According to PBEsol, diffusion of the Co vacancy along the coincidence interface of B20 CoSi(001) with Ta-terminated WC-type TaN(0001) (matched at 8:21 surface cells, rotated by 0°, TaN strained by -0.5% and -1.5%) (remark: the same calculation in r2SCAN missed its lab check; an idealized interface; not relaxed in its magnetic state; the interface was relaxed in a higher electronic state) has a defect formation energy at the boundary minus that of the same defect in bulk CoSi of -0.45 eV.
At the r2SCAN level, diffusion of the Co vacancy along the coincidence interface of B20 CoSi(001) with TiN(001) (matched at 4:9 surface cells, rotated by 0°, TiN strained by -2.4% and -2.4%) (remark: this method missed its lab check; an idealized interface; the host has moments that may be an artifact; not relaxed in its magnetic state; the interface was relaxed in a higher electronic state) shows a defect formation energy at the boundary minus that of the same defect in bulk CoSi of -0.15 eV.
At the PBEsol level, diffusion of the Si vacancy along the coincidence interface of B20 CoSi(001) with Ru(0001) (matched at 5:15 surface cells, rotated by 11.6°, Ru strained by 2.5% and -1.4%) (remark: the same calculation in r2SCAN missed its lab check; an idealized interface; not relaxed in its magnetic state; the interface was relaxed in a higher electronic state) shows a defect formation energy at the boundary minus that of the same defect in bulk CoSi of -0.86 eV.